KZn4Sb3O12 (#146), free carriers (electrons) by HSE06 + SOC → Seebeck coefficient at 600 K (doping 1e+18 per cm³) -429 μV/K, Seebeck coefficient at 600 K (doping 1e+19 per cm³) -236 μV/K, Seebeck coefficient at 600 K (doping 1e+20 per cm³) -83 μV/K
YScO3 (R-3), holes by r²SCAN + SOC → Seebeck coefficient at 600 K (doping 1e+18 per cm³) 871 μV/K, Seebeck coefficient at 600 K (doping 1e+19 per cm³) 672 μV/K, Seebeck coefficient at 600 K (doping 1e+20 per cm³) 474 μV/K, Seebeck coefficient at 600 K (doping 1e+21 per cm³) 276 μV/K
AgNbO(SeO3)2 (#63), free carriers (electrons) by r²SCAN + SOC → Seebeck coefficient at 600 K (doping 1e+18 per cm³) -739 μV/K, Seebeck coefficient at 600 K (doping 1e+19 per cm³) -540 μV/K, Seebeck coefficient at 600 K (doping 1e+20 per cm³) -343 μV/K, Seebeck coefficient at 600 K (doping 1e+21 per cm³) -156 μV/K
KNaTe (#62), holes by HSE06 + SOC → Seebeck coefficient at 600 K (doping 1e+18 per cm³) 654 μV/K, Seebeck coefficient at 600 K (doping 1e+19 per cm³) 457 μV/K, Seebeck coefficient at 600 K (doping 1e+20 per cm³) 266 μV/K, Seebeck coefficient at 600 K (doping 1e+21 per cm³) 100 μV/K
ottemannite ditin trisulfide (#62), free carriers (electrons) by HSE06 + SOC → Seebeck coefficient at 600 K (doping 1e+18 per cm³) -677 μV/K, Seebeck coefficient at 600 K (doping 1e+19 per cm³) -478 μV/K, Seebeck coefficient at 600 K (doping 1e+20 per cm³) -280 μV/K, Seebeck coefficient at 600 K (doping 1e+21 per cm³) -92 μV/K
W3MoSe6S2 (P3m1), electrons by HSE06 + SOC → Seebeck coefficient at 600 K (doping 1e+18 per cm³) -489 μV/K, Seebeck coefficient at 600 K (doping 1e+19 per cm³) -292 μV/K, Seebeck coefficient at 600 K (doping 1e+20 per cm³) -103 μV/K
Sr2GeTe2S2 (#11), free carriers (electrons) by HSE06 + SOC → Seebeck coefficient at 600 K (doping 1e+18 per cm³) -505 μV/K, Seebeck coefficient at 600 K (doping 1e+19 per cm³) -310 μV/K, Seebeck coefficient at 600 K (doping 1e+20 per cm³) -135 μV/K, Seebeck coefficient at 600 K (doping 1e+21 per cm³) -59 μV/K
cuprous sulfate (#70), holes by HSE06 + SOC → Seebeck coefficient at 600 K (doping 1e+18 per cm³) 794 μV/K, Seebeck coefficient at 600 K (doping 1e+19 per cm³) 596 μV/K, Seebeck coefficient at 600 K (doping 1e+20 per cm³) 397 μV/K, Seebeck coefficient at 600 K (doping 1e+21 per cm³) 200 μV/K
Li2Si (R-3m), holes by HSE06 + SOC → Seebeck coefficient at 600 K (doping 1e+18 per cm³) -5 μV/K, Seebeck coefficient at 600 K (doping 1e+19 per cm³) -5 μV/K, Seebeck coefficient at 600 K (doping 1e+20 per cm³) -5 μV/K, Seebeck coefficient at 600 K (doping 1e+21 per cm³) -6 μV/K
CuP3O8 (#12), free carriers (electrons) by HSE06 + SOC → Seebeck coefficient at 600 K (doping 1e+18 per cm³) -535 μV/K, Seebeck coefficient at 600 K (doping 1e+19 per cm³) -338 μV/K, Seebeck coefficient at 600 K (doping 1e+20 per cm³) -160 μV/K, Seebeck coefficient at 600 K (doping 1e+21 per cm³) -75 μV/K
C4H6ClLiN2 (#29), free carriers (electrons) by r²SCAN + SOC (remark: The electrons are so heavy that they may hop rather than move in bands, which the calculation assumes) → Seebeck coefficient at 600 K (doping 1e+18 per cm³) -734 μV/K, Seebeck coefficient at 600 K (doping 1e+19 per cm³) -536 μV/K, Seebeck coefficient at 600 K (doping 1e+20 per cm³) -339 μV/K, Seebeck coefficient at 600 K (doping 1e+21 per cm³) -153 μV/K
ordered ZnSe0.5S0.5 (#156), free carriers (electrons) by r²SCAN + SOC → Seebeck coefficient at 600 K (doping 1e+18 per cm³) -361 μV/K, Seebeck coefficient at 600 K (doping 1e+19 per cm³) -176 μV/K, Seebeck coefficient at 600 K (doping 1e+20 per cm³) -55 μV/K
CaPt3O6 (#65), free carriers (electrons) by HSE06 + SOC → Seebeck coefficient at 600 K (doping 1e+18 per cm³) -720 μV/K, Seebeck coefficient at 600 K (doping 1e+19 per cm³) -526 μV/K, Seebeck coefficient at 600 K (doping 1e+20 per cm³) -331 μV/K, Seebeck coefficient at 600 K (doping 1e+21 per cm³) -155 μV/K
YBiSn2O7 (#74), free carriers (electrons) by HSE06 + SOC → Seebeck coefficient at 600 K (doping 1e+18 per cm³) -540 μV/K, Seebeck coefficient at 600 K (doping 1e+19 per cm³) -345 μV/K, Seebeck coefficient at 600 K (doping 1e+20 per cm³) -171 μV/K, Seebeck coefficient at 600 K (doping 1e+21 per cm³) -71 μV/K
ordered Mg0.25Cd0.25Zn0.5Te (#121), holes by HSE06 + SOC → Seebeck coefficient at 600 K (doping 1e+18 per cm³) 575 μV/K, Seebeck coefficient at 600 K (doping 1e+19 per cm³) 379 μV/K, Seebeck coefficient at 600 K (doping 1e+20 per cm³) 194 μV/K, Seebeck coefficient at 600 K (doping 1e+21 per cm³) 67 μV/K
Ba3Zn3(TeO6)(PO4)2 (#150), holes by r²SCAN + SOC → Seebeck coefficient at 600 K (doping 1e+18 per cm³) 756 μV/K, Seebeck coefficient at 600 K (doping 1e+19 per cm³) 557 μV/K, Seebeck coefficient at 600 K (doping 1e+20 per cm³) 359 μV/K, Seebeck coefficient at 600 K (doping 1e+21 per cm³) 162 μV/K
marcasite-type cobalt diarsenide, holes by HSE06 + SOC → Seebeck coefficient at 600 K (doping 1e+18 per cm³) -3 μV/K, Seebeck coefficient at 600 K (doping 1e+19 per cm³) -3 μV/K, Seebeck coefficient at 600 K (doping 1e+20 per cm³) -2 μV/K, Seebeck coefficient at 600 K (doping 1e+21 per cm³) 0 μV/K
VO(PO4) (P4/n), electrons by r²SCAN + SOC → Seebeck coefficient at 600 K (doping 1e+18 per cm³) -789 μV/K, Seebeck coefficient at 600 K (doping 1e+19 per cm³) -591 μV/K, Seebeck coefficient at 600 K (doping 1e+20 per cm³) -393 μV/K, Seebeck coefficient at 600 K (doping 1e+21 per cm³) -200 μV/K
pyrite-type PtSb2 (Pa-3), electrons by r²SCAN + SOC (remark: The undoped crystal's own electrons and holes change the coefficient by 10 μV/K or more up to 10¹⁹ per cm³ at 300 K, up to 10²⁰ at 600 K and up to 10²⁰ at 900 K, and the second set's often at heavier doping and lower temperature too. Those values, of which some even have their sign reversed, hang on the gap, and on giving electrons and holes the same relaxation time. HSE06 gives these bands a gap of 0.11 eV) → Seebeck coefficient at 600 K (doping 1e+18 per cm³) 61 μV/K, Seebeck coefficient at 600 K (doping 1e+19 per cm³) 42 μV/K, Seebeck coefficient at 600 K (doping 1e+20 per cm³) -97 μV/K, Seebeck coefficient at 600 K (doping 1e+21 per cm³) -79 μV/K
Ag2HgGeSeS3 (Cm), holes by r²SCAN + SOC (remark: The undoped crystal's own electrons and holes change the coefficient by 10 μV/K or more up to 10¹⁹ per cm³ at 600 K and up to 10²⁰ at 900 K, and the second set's often at heavier doping and lower temperature too. Those values, of which some even have their sign reversed, hang on the gap, and on giving electrons and holes the same relaxation time. r2SCAN usually makes a gap too narrow. HSE06 gives these bands a gap of 1.04 eV) → Seebeck coefficient at 600 K (doping 1e+18 per cm³) 11 μV/K, Seebeck coefficient at 600 K (doping 1e+19 per cm³) 493 μV/K, Seebeck coefficient at 600 K (doping 1e+20 per cm³) 322 μV/K, Seebeck coefficient at 600 K (doping 1e+21 per cm³) 139 μV/K
hexagonal zinc metatitanate, free carriers (electrons) by HSE06 + SOC → Seebeck coefficient at 600 K (doping 1e+18 per cm³) -844 μV/K, Seebeck coefficient at 600 K (doping 1e+19 per cm³) -646 μV/K, Seebeck coefficient at 600 K (doping 1e+20 per cm³) -447 μV/K, Seebeck coefficient at 600 K (doping 1e+21 per cm³) -247 μV/K
CuAlZrS4 (#74), free carriers (electrons) by r²SCAN + SOC (remark: The undoped crystal's own electrons and holes change the coefficient by 10 μV/K or more up to 10¹⁸ per cm³ at 300 K, up to 10¹⁹ at 600 K and up to 10¹⁹ at 900 K, and the second set's often at heavier doping and lower temperature too. Those values hang on the gap, and on giving electrons and holes the same relaxation time. r2SCAN usually makes a gap too narrow. HSE06 gives these bands a gap of 0.86 eV) → Seebeck coefficient at 600 K (doping 1e+18 per cm³) -92 μV/K, Seebeck coefficient at 600 K (doping 1e+19 per cm³) -181 μV/K, Seebeck coefficient at 600 K (doping 1e+20 per cm³) -103 μV/K
Ba2GeTe2S2 (P21/m), holes by HSE06 + SOC → Seebeck coefficient at 600 K (doping 1e+18 per cm³) 524 μV/K, Seebeck coefficient at 600 K (doping 1e+19 per cm³) 329 μV/K, Seebeck coefficient at 600 K (doping 1e+20 per cm³) 153 μV/K, Seebeck coefficient at 600 K (doping 1e+21 per cm³) 40 μV/K
Ga2P3O9F3 (#176), holes by r²SCAN + SOC (remark: The holes are so heavy that they may hop rather than move in bands, which the calculation assumes) → Seebeck coefficient at 600 K (doping 1e+18 per cm³) 873 μV/K, Seebeck coefficient at 600 K (doping 1e+19 per cm³) 675 μV/K, Seebeck coefficient at 600 K (doping 1e+20 per cm³) 476 μV/K, Seebeck coefficient at 600 K (doping 1e+21 per cm³) 279 μV/K